Simulation summary

| Crystal | Space group | Case | Theory | Result |
|---|---|---|---|---|
| Ru₂RhNi₂Ga₅ | R3̄m, rhombohedral | - | SevenNet-l3i5 (machine-learned potential) | lowest q = 0 optical phonon frequency ν_opt (minus sign if imaginary) 54.60 cm⁻¹ |
| AgPSe | Pnma, orthorhombic | under biaxial strain of -1.6% in the (001) plane | MACE-MPA-0 (machine-learned potential) | average volume per atom 22.8 Å^3/atom |
| Mg4S2SeTe | P3m1 | -1% biaxial strain in the (0001) plane | HSE06@PBE | calculated band-gap energy 2.15 eV |
| SnO₂ | Fd3̄m, cubic | uniaxial [110] strain of -3.6%, laterally clamped | rigid-ion Morse (force field) | E_strain 12.11 meV per atom; σ_uniaxial (tensile > 0) -7.348 GPa |
| Mg₃La₃CoPd₂ | P6̄2m, hexagonal | - | PBEsol | density of electronic states g(E) within roughly 0.2 eV on either side of the Fermi level 0.773 states/eV per atom |
| SrPd₂SnP | I4mm, tetragonal | under biaxial strain of +2.4% in the (001) plane | PBEsol | density of electronic states g(E) within roughly 0.2 eV on either side of the Fermi level 0.412 states/eV per atom; E_strain 7.371 meV per atom; mean in-plane stress (negative in compression) 2.526 GPa |
| Ir₂SnPb₇ | Cm, monoclinic | under biaxial strain of +0.5% in the (001) plane | PBEsol | density of electronic states g(E) within roughly 0.2 eV on either side of the Fermi level 0.441 states/eV per atom; E_strain 0.592 meV per atom; mean in-plane stress (negative in compression) 0.696 GPa |
| CoAl6Ge2 | P-6 | -3% uniaxial strain along [11-20] | PBEsol | average volume per atom 16.1 Å^3/atom |